formula  symmetry  functional  ΔH<sub>f</sub> [eV/atom]
ordered InP<sub>0.5</sub>As<sub>0.25</sub>Sb<sub>0.25</sub>  #156  WC  -0.12
Ge<sub>3</sub>STe<sub>2</sub>  #8  BEEF-vdW  -0.15
ordered Mg<sub>0.5</sub>Zn<sub>0.5</sub>Lu  #123  r2SCAN  -0.22
CsScCdBr<sub>6</sub> (cesium scandium cadmium bromide)  #149  HSE06  -1.71